According to r2SCAN meta-GGA, a Si dangling bond (backed by two O and one Si) near the interface of SiO2 on Si(110) (1.4 Å into the amorphous SiO2 from interface 1, total charge 0, reaction: Si-H + H′2 → Si-H′ + HH′) (remark: one path at one site in one model; the same calculation in HSE06 missed its lab check) has an energy of the initial state relative to the neutral passivated site alone and H2 in the gas of 0.47 eV, an energy of the transition state relative to the neutral passivated site alone and H2 in the gas of 2.40 eV and an energy of the final state relative to the neutral passivated site alone and H2 in the gas of 0.03 eV.
At the r2SCAN+rVV10 level, a Si dangling bond (backed by three O) near the interface of SiO2 on Si0.75Ge0.25(001) strained to Si (3.6 Å into the amorphous SiO2 from interface 2, total charge 0, reaction: Si-H + H′2 → Si-H′ + HH′) (remark: one path at one site in one model; the same calculation in HSE06 missed its lab check) shows an energy of the initial state relative to the neutral passivated site alone and H2 in the gas of 0.18 eV, an energy of the transition state relative to the neutral passivated site alone and H2 in the gas of 2.53 eV and an energy of the final state relative to the neutral passivated site alone and H2 in the gas of -0.09 eV.
According to HSE06 hybrid DFT, an N dangling bond (backed by two Si) near the interface of Si$_{3}$N$_{4}$ on the polar faces of Al$_{0.25}$Ga$_{0.75}$N (3.3 Å into the amorphous Si3N4 from interface 1, the metal face, (0001), of Al0.25Ga0.75N against Si3N4, total charge 0, reaction: N-H + H′2 → N-H′ + HH′) (remark: one path at one site in one model; not checked against measurements) has an energy of the initial state relative to the neutral passivated site alone and H2 in the gas of 0.51 eV, an energy of the transition state relative to the neutral passivated site alone and H2 in the gas of 2.32 eV and an energy of the final state relative to the neutral passivated site alone and H2 in the gas of 0.51 eV.
At the HSE06 hybrid DFT level, an N dangling bond (backed by two Si) near the interface of Si$_{3}$N$_{4}$ on the polar faces of GaN (2.7 Å into the amorphous Si3N4 from interface 1, the Ga face, (0001), of GaN against Si3N4, total charge 0, reaction: N-H + H′2 → N-H′ + HH′) (remark: one path at one site in one model; the bonds that change differ from those named; an end point may not be fully relaxed; the path dips below its start; not checked against measurements) shows an energy of the initial state relative to the neutral passivated site alone and H2 in the gas of 1.93 eV.
At the HISS level, a dangling bond on an N atom bonded to three Ga, near the Al$_{2}$O$_{3}$–GaN(0001) interface (1.1 Å into the GaN from interface 2, the N face, (000-1), of GaN against Al2O3, total charge 0, reaction: N-H + H′2 → N-H′ + HH′) (remark: one path at one site in one model; not checked against measurements) shows an energy of the initial state relative to the neutral passivated site alone and H2 in the gas of 1.33 eV, an energy of the transition state relative to the neutral passivated site alone and H2 in the gas of 3.40 eV and an energy of the final state relative to the neutral passivated site alone and H2 in the gas of 1.33 eV.
At the HSE06 hybrid DFT level, an N dangling bond (backed by three Ga) near the interface of SiO2 on the polar faces of GaN (1.0 Å into the GaN from interface 2, the N face, (000-1), of GaN against SiO2, total charge 0, reaction: among the atoms of N-H + H′2, a step that breaks H-H and forms N-H and Si-H) (remark: one path at one site in one model; not checked against measurements) shows an energy of the initial state relative to the neutral passivated site alone and H2 in the gas of 1.44 eV and an energy of the final state relative to the neutral passivated site alone and H2 in the gas of 1.44 eV.